Relaxed structures from a DFT study of Sn on In's site at the P core of the 30° Shockley partial in InP (F-43m)

They can include metastable forms and reference structures, such as a clean host or a free molecule. Learned potentials proposed many of the starting structures, and made any amorphous part.

The defect in the dipole's cell (In287P288Sn, charge +1), relaxed in r2SCAN:
576
Lattice="22.3452 -20.4671 0.9988 21.172 20.4671 -0.9253 0 0 16.707" pbc="T T T"
P 13.01 9.784 -0.401
P 27.53 9.806 -0.251
In 15.435 10.624 -0.273
In 29.932 10.652 -0.339
P 15.466 13.191 -0.251
In 17.95 3.825 -0.151
P 17.894 6.383 -0.224
P 25.152 6.387 -0.185
In 20.307 7.227 -0.187
In 27.55 7.249 -0.248
P 20.29 9.785 -0.205
In 22.7 10.638 -0.199
P 22.714 13.193 -0.162
In 17.893 14.037 -0.17
In 25.119 14.063 -0.198
P 22.815 2.973 -0.099
In 25.211 3.832 -0.125
P 17.959 16.599 -0.076
P 25.157 16.61 -0.111
In 22.948 0.42 0.041
In 20.389 17.467 -0.05
P 13.338 -0.439 0.076
In 28 -2.999 0.247
In 13.495 -2.976 0.251
P 30.526 -7.243 0.399
Sn 11.146 -6.391 0.448
P 11.099 -3.881 0.443
P 32.965 -3.759 0.378
In 32.944 -6.357 0.491
P 8.762 -7.247 0.617
In 6.383 -2.957 0.754
In 35.415 -3.025 0.812
P 6.515 -0.416 0.936
In 4.154 0.442 0.97
P 42.923 -0.441 1.128
P 35.717 -0.457 1.186
In 40.545 0.432 1.182
P 4.423 2.991 1.253
In 6.892 3.783 1.342
P 6.932 6.358 1.441
In 35.993 3.936 1.475
P 35.984 6.468 1.544
In 33.554 0.676 1.587
In 9.367 7.182 1.621
P 11.88 2.912 1.741
P 33.57 3.159 1.699
In 31.147 7.293 1.717
P 31.132 9.839 1.743
In 11.795 10.649 1.67
P 9.804 -0.588 1.763
P 14.244 6.374 1.768
P 28.761 6.409 1.84
P 16.656 9.784 1.825
In 26.31 10.639 1.847
In 14.279 3.808 1.851
In 28.793 3.859 1.882
P 21.524 6.377 1.909
In 16.663 7.221 1.853
In 23.929 7.23 1.9
P 23.907 9.784 1.887
In 19.075 10.631 1.882
P 19.1 13.191 1.917
P 26.317 13.188 1.874
In 21.517 14.049 1.936
P 19.178 2.977 1.957
P 26.421 2.971 1.971
In 21.585 3.822 1.975
P 21.577 16.606 2.029
In 23.995 17.482 2.001
P 16.898 -0.417 2.139
P 24.193 -0.442 2.126
P 31.39 -0.435 2.098
In 19.305 0.425 2.115
In 26.584 0.421 2.104
In 12.062 0.367 2.162
P 19.531 -17.477 2.292
In 21.951 -16.616 2.254
P 22.012 -14.058 2.339
In 22.002 -6.389 2.34
P 21.934 -3.834 2.262
In 17.074 -2.963 2.277
In 24.346 -2.996 2.278
In 17.228 -13.173 2.387
In 24.435 -13.211 2.352
P 17.213 -10.625 2.417
P 24.452 -10.65 2.378
In 19.626 -9.783 2.372
In 26.878 -9.818 2.428
P 26.865 -7.251 2.393
P 19.588 -7.231 2.351
In 14.761 -6.35 2.412
P 14.668 -3.81 2.367
P 29.252 -3.834 2.37
In 31.679 -2.999 2.428
In 12.359 -9.786 2.528
P 12.323 -7.202 2.543
In 29.287 -6.408 2.469
P 31.728 -10.7 2.57
P 34.161 -7.232 2.609
In 9.895 -2.939 2.581
In 7.534 -6.396 2.753
In 36.596 -6.421 2.827
P 7.537 -3.874 2.817
P 36.645 -3.846 2.912
In 39.096 -3.014 3.011
In 7.884 0.39 3.04
P 3.003 -0.428 3.089
P 39.289 -0.45 3.238
In 0.613 0.433 3.156
In 36.939 0.479 3.305
P 8.114 2.935 3.456
P 37.107 3.02 3.556
In 34.777 7.3 3.643
P 10.584 6.307 3.741
In 10.572 3.716 3.759
In 32.324 3.954 3.805
P 32.363 6.482 3.797
In 12.999 7.2 3.838
P 13.008 9.78 3.779
In 29.916 10.665 3.845
In 27.54 7.248 3.931
P 27.52 9.798 3.927
In 15.431 10.628 3.903
P 15.459 13.2 3.926
P 15.526 2.97 3.973
P 29.991 3.008 3.986
In 17.944 3.817 4.031
In 25.202 3.829 4.049
P 17.888 6.375 3.955
P 25.146 6.382 3.988
In 20.303 7.222 3.992
P 20.289 9.781 3.972
In 22.7 10.636 3.98
P 22.721 13.193 4.014
In 17.887 14.039 4.004
In 25.13 14.058 3.983
P 22.81 2.968 4.07
P 17.946 16.603 4.099
P 25.172 16.612 4.077
In 20.376 17.467 4.123
P 27.786 -0.454 4.217
P 20.567 -0.436 4.188
In 15.65 0.422 4.222
In 22.959 0.417 4.189
In 30.139 0.471 4.16
P 23.138 -17.475 4.339
In 25.571 -16.624 4.345
In 20.708 -2.986 4.336
P 13.228 -0.423 4.346
In 18.359 -16.603 4.39
P 25.634 -14.063 4.443
In 20.816 -13.2 4.432
P 23.215 -7.242 4.436
In 18.367 -6.383 4.431
P 18.304 -3.833 4.354
P 25.577 -3.848 4.384
In 27.993 -3.009 4.434
P 18.398 -14.048 4.468
In 28.068 -13.233 4.515
P 28.091 -10.664 4.53
P 20.821 -10.642 4.46
In 16.003 -9.783 4.507
In 23.24 -9.8 4.462
P 15.954 -7.236 4.486
In 25.635 -6.41 4.47
In 13.464 -2.96 4.469
P 13.589 -10.622 4.588
In 30.518 -9.824 4.639
P 30.524 -7.242 4.581
P 32.967 -3.771 4.578
In 32.945 -6.369 4.676
In 11.092 -6.326 4.68
P 11.057 -3.77 4.702
P 8.731 -7.259 4.812
In 6.411 -2.994 4.95
In 35.415 -3.012 5.001
P 6.657 -0.443 5.135
In 4.249 0.431 5.178
P 42.875 -0.438 5.282
In 40.49 0.436 5.346
P 35.683 -0.44 5.368
P 4.434 2.987 5.436
In 6.881 3.817 5.52
P 6.929 6.381 5.618
In 35.98 3.936 5.672
P 35.973 6.47 5.723
In 9.366 7.19 5.801
In 11.795 10.651 5.849
In 33.526 0.678 5.886
P 11.835 2.882 5.935
P 33.555 3.163 5.893
In 31.136 7.295 5.899
P 31.132 9.832 5.911
In 14.265 3.783 6.036
P 14.23 6.353 5.95
P 28.752 6.405 6.014
In 16.653 7.21 6.03
P 16.65 9.776 5.998
In 26.305 10.631 6.027
P 19.194 2.976 6.129
P 26.405 2.966 6.143
In 28.775 3.859 6.078
P 21.527 6.376 6.085
In 23.932 7.226 6.078
P 23.903 9.778 6.066
In 19.07 10.624 6.057
P 19.097 13.186 6.088
P 26.3 13.179 6.067
In 21.514 14.045 6.109
In 21.598 3.822 6.152
P 21.567 16.603 6.197
In 23.982 17.48 6.179
P 24.159 -0.451 6.293
P 16.982 -0.435 6.26
P 31.356 -0.449 6.282
In 19.368 0.426 6.263
In 26.54 0.415 6.278
In 21.94 -16.616 6.432
P 21.926 -3.84 6.435
In 17.104 -2.981 6.44
P 19.516 -17.476 6.472
P 22.004 -14.058 6.516
In 24.428 -13.21 6.53
In 19.616 -9.786 6.548
P 19.576 -7.233 6.522
In 21.991 -6.394 6.514
P 14.717 -3.856 6.51
In 24.336 -3.003 6.454
In 12.097 0.387 6.539
In 17.218 -13.173 6.567
P 17.202 -10.625 6.592
P 24.446 -10.65 6.556
In 26.873 -9.82 6.612
P 26.859 -7.253 6.574
In 14.761 -6.399 6.589
P 29.241 -3.839 6.555
In 31.67 -3.009 6.628
P 31.728 -10.696 6.748
In 12.374 -9.82 6.692
P 12.367 -7.282 6.671
In 29.281 -6.412 6.653
P 34.161 -7.234 6.792
In 7.526 -6.436 6.927
In 9.926 -3.092 6.929
In 36.591 -6.407 7.008
P 7.526 -3.9 7.03
P 36.632 -3.832 7.104
In 39.083 -3.006 7.188
P 2.978 -0.428 7.232
In 0.591 0.435 7.292
In 7.66 0.429 7.343
P 39.257 -0.442 7.412
In 36.89 0.47 7.542
P 8.088 2.954 7.63
P 37.089 3.02 7.75
P 9.937 -0.631 7.771
In 34.768 7.286 7.838
P 10.576 6.309 7.919
In 10.565 3.721 7.966
In 32.316 3.952 8.014
P 32.35 6.482 7.971
In 12.995 7.199 8.018
P 13.006 9.779 7.956
In 29.909 10.646 8.016
P 15.56 2.973 8.143
P 17.897 6.386 8.129
In 27.541 7.233 8.116
P 20.287 9.783 8.149
P 27.515 9.781 8.105
In 15.431 10.625 8.076
P 15.462 13.194 8.095
P 29.977 2.999 8.157
In 17.969 3.832 8.201
In 25.21 3.822 8.238
P 25.145 6.374 8.167
In 20.312 7.227 8.168
In 22.697 10.633 8.158
P 22.703 13.187 8.195
In 17.89 14.037 8.177
In 25.109 14.047 8.168
In 30.089 0.458 8.329
P 22.816 2.966 8.252
P 17.948 16.598 8.264
P 25.137 16.596 8.256
In 20.374 17.467 8.295
P 27.733 -0.457 8.377
P 20.569 -0.434 8.375
In 15.863 0.437 8.365
In 22.963 0.414 8.377
P 23.133 -17.476 8.512
In 25.566 -16.623 8.525
P 18.313 -3.836 8.534
In 20.713 -2.984 8.515
P 13.53 -0.486 8.458
In 18.335 -16.604 8.572
P 25.631 -14.063 8.617
P 18.389 -14.048 8.647
In 20.806 -13.2 8.609
P 20.812 -10.643 8.636
In 23.232 -9.802 8.64
P 23.203 -7.244 8.612
In 18.372 -6.386 8.613
In 25.624 -6.413 8.649
P 25.563 -3.853 8.561
In 13.551 -3.035 8.622
In 27.976 -3.005 8.616
In 28.067 -13.242 8.707
P 28.09 -10.671 8.712
In 15.995 -9.79 8.692
P 15.967 -7.243 8.673
P 13.587 -10.639 8.776
In 30.516 -9.825 8.819
P 30.523 -7.245 8.76
In 11.182 -6.56 8.818
P 11.234 -4.056 8.842
P 32.973 -3.767 8.761
In 32.944 -6.358 8.856
P 8.746 -7.285 8.983
In 6.36 -2.988 9.137
In 35.415 -2.936 9.193
P 6.428 -0.443 9.37
P 42.893 -0.439 9.438
In 4.086 0.45 9.385
In 40.514 0.433 9.493
P 35.584 -0.385 9.574
P 4.411 2.992 9.622
In 6.879 3.786 9.729
P 6.927 6.357 9.808
In 35.922 3.908 9.87
P 35.969 6.453 9.914
P 9.992 -0.651 10.024
In 9.362 7.183 9.986
In 11.793 10.651 10.027
P 11.899 2.907 10.088
P 33.519 3.131 10.055
P 14.248 6.375 10.123
In 31.133 7.297 10.074
P 31.133 9.832 10.087
In 14.305 3.812 10.204
P 28.758 6.387 10.196
In 16.667 7.224 10.206
P 16.654 9.785 10.174
P 23.909 9.783 10.242
In 19.073 10.63 10.235
In 26.312 10.64 10.2
P 26.316 13.189 10.238
P 19.2 2.98 10.308
P 26.421 2.965 10.331
In 21.603 3.827 10.331
In 28.807 3.834 10.279
P 21.532 6.381 10.262
In 23.938 7.229 10.257
P 19.092 13.189 10.268
In 21.508 14.045 10.292
P 31.255 -0.463 10.389
P 21.551 16.6 10.378
In 23.963 17.473 10.361
P 17.014 -0.43 10.485
P 24.166 -0.448 10.484
In 12.271 0.387 10.482
In 19.394 0.432 10.469
In 26.553 0.412 10.469
P 19.515 -17.479 10.641
In 21.933 -16.615 10.606
P 21.925 -3.839 10.618
In 17.127 -2.979 10.626
In 24.334 -3.001 10.635
P 22.001 -14.058 10.69
In 17.206 -13.179 10.749
In 24.425 -13.214 10.707
P 24.441 -10.653 10.732
In 19.612 -9.787 10.729
P 26.85 -7.262 10.75
P 19.575 -7.234 10.709
In 21.99 -6.393 10.696
P 14.746 -3.862 10.714
P 29.222 -3.854 10.729
In 33.494 0.665 10.687
P 17.199 -10.629 10.776
In 26.868 -9.826 10.791
In 14.77 -6.405 10.774
In 29.27 -6.418 10.827
In 31.635 -2.975 10.775
P 31.726 -10.701 10.926
In 12.385 -9.848 10.895
P 12.392 -7.319 10.916
In 9.992 -3.107 10.853
P 34.162 -7.233 10.967
In 7.541 -6.41 11.079
In 36.595 -6.411 11.174
P 7.572 -3.871 11.174
P 36.653 -3.843 11.257
In 39.102 -3.012 11.361
P 2.899 -0.438 11.444
In 7.876 0.333 11.405
In 0.535 0.44 11.492
P 39.345 -0.459 11.574
In 36.966 0.384 11.654
P 8.158 2.886 11.795
P 37.095 2.963 11.909
In 34.774 7.294 12.022
In 10.611 3.702 12.136
P 10.589 6.297 12.089
P 13.008 9.779 12.132
In 32.375 3.996 12.176
P 32.35 6.52 12.157
In 13 7.2 12.193
In 29.915 10.66 12.182
P 15.555 2.978 12.321
P 30.039 2.969 12.344
P 17.899 6.386 12.306
P 25.152 6.379 12.345
In 20.313 7.229 12.345
In 27.548 7.24 12.286
P 20.291 9.786 12.326
P 27.522 9.79 12.279
In 15.431 10.626 12.254
In 22.703 10.639 12.333
P 15.459 13.193 12.271
In 25.128 14.059 12.339
P 22.819 2.97 12.432
In 17.965 3.829 12.379
In 25.213 3.824 12.413
P 22.718 13.194 12.371
In 17.884 14.035 12.359
P 25.167 16.607 12.42
In 15.765 0.431 12.535
In 30.121 0.393 12.521
P 17.943 16.596 12.452
In 20.367 17.465 12.479
P 27.74 -0.458 12.584
P 13.393 -0.444 12.615
P 20.584 -0.432 12.576
In 22.975 0.419 12.57
P 23.122 -17.473 12.689
In 18.319 -16.618 12.74
In 25.557 -16.618 12.712
P 25.56 -3.854 12.742
P 18.319 -3.832 12.728
In 20.719 -2.983 12.702
P 18.391 -14.059 12.821
P 25.629 -14.058 12.797
In 20.805 -13.204 12.785
P 20.813 -10.645 12.814
In 23.231 -9.803 12.817
P 23.205 -7.244 12.791
In 18.373 -6.382 12.801
In 25.626 -6.412 12.826
In 13.51 -2.99 12.768
In 27.973 -3.006 12.79
In 28.069 -13.247 12.891
P 28.094 -10.674 12.888
In 16.005 -9.784 12.878
P 15.964 -7.238 12.871
P 30.529 -7.24 12.931
P 32.983 -3.741 12.912
P 13.598 -10.631 12.984
In 30.519 -9.821 12.995
In 11.14 -6.422 12.957
In 32.946 -6.336 13.023
P 11.149 -3.902 12.966
P 8.746 -7.268 13.148
In 6.395 -2.95 13.285
In 35.452 -2.987 13.355
P 6.541 -0.417 13.475
In 4.171 0.427 13.506
In 33.593 0.658 13.496
P 42.874 -0.443 13.647
In 40.501 0.431 13.698
P 35.834 -0.475 13.79
P 4.43 2.98 13.785
In 6.911 3.734 13.887
In 35.961 3.914 14.009
P 6.94 6.324 13.972
P 35.987 6.456 14.086
P 9.802 -0.59 14.187
P 33.577 3.108 14.229
In 9.367 7.174 14.152
In 11.791 10.651 14.199
P 11.89 2.902 14.277
P 14.246 6.371 14.299
In 31.136 7.302 14.259
P 31.128 9.842 14.265
In 14.288 3.804 14.383
In 28.812 3.839 14.405
P 21.532 6.382 14.44
P 28.76 6.395 14.37
In 16.664 7.222 14.382
In 23.937 7.232 14.431
P 16.655 9.785 14.351
P 23.912 9.786 14.419
In 19.075 10.63 14.411
In 26.315 10.642 14.372
P 19.097 13.19 14.445
P 26.326 13.19 14.419
P 19.193 2.981 14.488
P 26.427 2.97 14.507
In 21.598 3.826 14.508
In 21.513 14.048 14.464
In 23.981 17.482 14.522
P 16.964 -0.422 14.648
P 31.492 -0.379 14.602
In 19.356 0.431 14.641
P 21.566 16.604 14.551
P 24.171 -0.444 14.68
In 12.064 0.348 14.672
In 26.558 0.418 14.661
P 19.513 -17.479 14.814
In 21.931 -16.613 14.783
P 21.928 -3.835 14.806
In 17.101 -2.968 14.801
In 24.338 -2.997 14.816
P 22.004 -14.055 14.867
In 17.223 -13.176 14.922
In 24.427 -13.206 14.884
P 24.449 -10.645 14.907
In 19.623 -9.783 14.908
P 19.584 -7.23 14.89
P 26.866 -7.248 14.923
In 21.997 -6.389 14.876
P 14.704 -3.827 14.876
P 29.258 -3.828 14.895
In 31.672 -2.923 14.931
P 17.211 -10.626 14.957
In 26.876 -9.815 14.963
In 14.775 -6.363 14.961
In 29.288 -6.398 14.997
In 9.918 -2.952 15.03
P 31.727 -10.707 15.098
In 12.369 -9.822 15.077
P 12.349 -7.254 15.08
P 34.16 -7.232 15.136
In 7.541 -6.386 15.231
In 36.598 -6.43 15.359
P 7.552 -3.865 15.351
P 36.658 -3.865 15.447
In 39.099 -3.01 15.549
P 2.947 -0.429 15.585
In 7.963 0.323 15.654
In 0.574 0.438 15.661
P 39.345 -0.456 15.798
In 36.993 0.464 15.851
P 8.144 2.899 15.999
P 37.119 3.011 16.083
In 34.776 7.299 16.179
In 10.59 3.719 16.303
In 32.358 3.943 16.292
P 10.589 6.31 16.267
P 32.365 6.48 16.327
In 13.001 7.205 16.366
P 15.541 2.972 16.5
P 30.015 3.007 16.514
In 30.188 0.462 16.63
P 27.818 -0.443 16.746
In 15.716 0.421 16.709
P 20.548 -0.427 16.755
P 23.132 -17.472 16.86
In 18.357 -16.605 16.921
In 25.569 -16.621 16.87
P 18.294 -3.821 16.906
P 25.584 -3.842 16.916
In 20.702 -2.978 16.879
P 25.635 -14.06 16.967
P 18.405 -14.05 16.998
In 28.076 -13.251 17.044
In 20.819 -13.198 16.964
P 20.826 -10.641 16.991
In 16.005 -9.777 17.048
In 23.243 -9.797 16.994
P 15.964 -7.226 17.041
P 23.219 -7.239 16.967
In 18.376 -6.372 16.974
In 25.639 -6.403 16.999
P 28.095 -10.676 17.057
P 13.592 -10.617 17.151
In 30.519 -9.826 17.167
